Calculated properties

amorphous HfO2 surface with an OH density of 6.7 nm⁻², reaction O-[C3H9Si]* + Hf(OtBu)4 → O-Hf(OtBu)3* + [C3H9Si]OtBu (Hf(OtBu)4 = tetrakis(tert-butoxo)hafnium) at a full inhibitor layer of (dimethylamino)trimethylsilane (bound by SiMe3(NMe2) + H* → SiC3H9* + C2H7N; 2.5 per nm²), less one molecule per cell,, surface cell area 1.19 nm²
functional: optB88-vdW//r²SCAN+rVV10
remark: not checked against measurements; one patch of a glass that a learned potential made; the separated products may be too high
reaction energy between isolated reactants and isolated products: -0.54 eV

gaseous MoO2Me, name: methyldioxomolybdenum
functional: binary-encounter-Bethe (BEB) theory on Hartree-Fock orbitals with an ωB97M-V threshold
remark: not checked against measurements; Hartree-Fock's electronic state may differ from DFT's
peak total electron-impact ionisation cross-section: 9.50 Å²
electron energy at the peak of the ionisation cross section: 88 eV

beta-Si3N4, As-for-Si substitution (As_Si), net magnetization 1 μB (q = -2), 0 μB (q = -3)
functional: HISS
remark: it has rearranged away from the named sites; one charge is never the lowest (negative U); such barriers missed their lab check, and real ones can be far lower
classical electron capture barrier at charge -2 from the configuration coordinate diagram: 0.00 eV
non-radiative electron-capture barrier by Marcus theory, starting from charge state -2: 0.00 eV

CH3NH2/Ru(10-15)
functional: optB88-vdW//rev-vdW-DF2
remark: the same calculation in rev-vdW-DF2 missed its lab check
surface binding energy of the adsorbate, E_b (negative if bound): -1.56 eV
ΔE_form with CH4, NH3 and H2 gases as the energy reference: -0.53 eV

a-InGaZnO4 obtained at a quenching rate of 270 K ps⁻¹, Ga atom (bonded to 5 O; 3.56 Å from the defect) at an O vacancy holding one H (charge +1; as H on metal; the missing O was bonded to 2 In and 2 Zn; nearest metals Zn at 1.7 Å, Zn at 2.0 Å, In at 2.1 Å, In at 3.0 Å and In at 3.5 Å)
functional: HSE06 on r²SCAN geometries
remark: such values missed their lab check; a learned potential made the glass
⁷¹Ga QCC (C_Q): 23.1 MHz

amorphous In-Ga-Zn oxide (In:Ga:Zn = 3:1:1), In atom (with a share of the trapped electrons; neighbours O at 2.08, 2.14, 2.23 and 2.28 Å; nearest metal In at 2.76 Å; 2.11 Å from the defect) at an O vacancy holding one H (charge -1; as H on metal; the missing O was bonded to 2 In and 1 Zn; nearest metals In at 1.6 Å, In at 2.1 Å, In at 2.2 Å, Zn at 2.6 Å and Zn at 3.1 Å)
functional: r2SCAN
remark: such values missed their lab check, which had only other elements; a learned potential made the glass; it may ionize in a larger cell; metals trap two of the electrons, and in HSE06 such forms are almost never as stable as charge +1
QCC C_Q for In-115: -241 MHz
quadrupolar asymmetry: 0.07

gaseous NiFCl, name: chlorofluoronickel
functional: ωB97M-V without VV10//ωB97X-D3(BJ)
remark: not checked against measurements
electronic contribution to the mean static polarizability: 5.74 Å^3

amorphous phase of Si2N2O, reaction Si-N + H2O → Si-OH + H-N of one molecule with one Si-N bond, minimum encountered when sampling such bonds
functional: r²SCAN on r²SCAN+rVV10 geometries
remark: barely checked against measurements; a learned potential made the glass; probably about 0.2 eV too low, to judge by coupled cluster on molecules
transition-state energy relative to the gas-phase molecule and pristine glass: 0.17 eV

LuOs2Si2 (I4/mmm), r2SCAN structure
functional: r²SCAN with spin–orbit coupling
(ρ₀λ)_a, constant mean free path: 14.1 ×10⁻¹⁶ Ω m²
ρλ along the c axis at constant λ: 10.3 ×10⁻¹⁶ Ω m²
resistivity × mean free path (constant MFP, based on direction-averaged conductivity): 12.6 ×10⁻¹⁶ Ω m²

transition state in the aqueous cleavage of the Ge-Ge bond of Ge(GeH3)3-GeH3 (a cluster model of germanium) by HF, 3 further explicit waters, etchant at 1 mol/L, direct path with no adduct; at this point: Ge-F forms, Ge-Ge breaks and 4 H transfers
functional: B3LYP-D4/C-PCM
internuclear distance of the scissile Ge–Ge bond to the leaving group: 3.535 Å
imaginary frequency magnitude: 424 cm^-1
germanium–fluorine separation along the forming bond: 1.886 Å
entering group–reaction centre–leaving group angle: 178 deg

amorphous phase of In-Ga-Zn-O with 2:1:1 cation stoichiometry, Zn atom (bonded to 4 O at 1.89 to 2.02 Å), defect-free, melt-quenched sample 5
functional: HSE06 on r²SCAN geometries
remark: such values missed their lab check; a learned potential made the glass
nuclear quadrupole coupling constant C_Q of ⁶⁷Zn: 17.7 MHz

clean molybdenum (110) surface, reaction CoCp(CO)2 → Co(C5H5)(CO)* + CO* (dissociative adsorption), 1.12 nm² supercell
functional: rev-vdW-DF2//r²SCAN+rVV10
remark: r2SCAN+rVV10 missed its lab check on barriers
activation energy with respect to the adsorbed reactant: 0.24 eV
ΔE_TS with reactants at infinite separation as reference: -3.87 eV
backward reaction barrier: 0.31 eV

Si, vacancy complexed with an As substitutional (V_Si–As_Si), net magnetization 1 μB (q = 0), 0 μB (q = -1)
functional: HSE06
remark: the spin is unsure; such energies were too low in their lab check
vertical luminescence energy for conduction-band electron capture, initial defect charge 0: 0.07 eV
E_opt (vertical), electron photoionization to the conduction band from charge -1: 0.64 eV
vertical emission energy for radiative capture of a hole by the defect in charge state -1: 0.50 eV
vertical photoionization energy for hole emission from charge state 0: 1.07 eV

Cu(hfac)(vtms) adsorbed on Al-terminated θ-CuAl2(001) precovered with 21.9 Cu per nm², 1.83 nm² cell, hfac: hexafluoroacetylacetonate, vtms: vinyltrimethylsilane, SiC5H12
functional: RPBE//rev-vdW-DF2
remark: the same calculation in rev-vdW-DF2 missed its lab check on clean surfaces; the surface itself rearranges; the layer rearranges into a lower form than its reference; it may split as it lands; the layer is metastable
surface binding energy of the adsorbate, E_b (negative if bound): 0.24 eV

amorphous In-Zn-O with In:Zn = 1:3, Zn atom (bonded to 4 O; 3.41 Å from the defect) at an O vacancy (charge 0; the missing O was bonded to 2 In and 2 Zn; nearest metals In at 1.4 Å, Zn at 2.1 Å, In at 2.7 Å, Zn at 3.2 Å and Zn at 3.3 Å)
functional: LAK on r²SCAN geometries
remark: such values missed their lab check; a learned potential made the glass; includes a lasting rearrangement of the glass
nuclear quadrupole coupling constant C_Q of ⁶⁷Zn: -10.0 MHz

CoCp(CO)2 adsorbed on hydroxylated α-Al2O3(0001), with 15.3 bridging OH per nm², adsorbed as the whole molecule, 0.73 per square nanometre
functional: RPBE-D3//r²SCAN+rVV10
remark: not checked against measurements
adsorption energy, negative when adsorption is favourable: -0.85 eV